Simulation summary

interstitial hydrogen close to the interface of SiO₂ with the (001) face of silicon (model 2), d = 1.1 Å into Si from interface 1, 2-fold Si coordination for q = +1, 1-fold for q = -1 by r2SCAN (remark: one site in one model; shallow levels aren't counted; includes a wider rearrangement of the stack; its depth differs with its charge) => thermodynamically stable charge state with the Fermi level at the Si valence band maximum 1 e, q(EF = EC), Si -1 e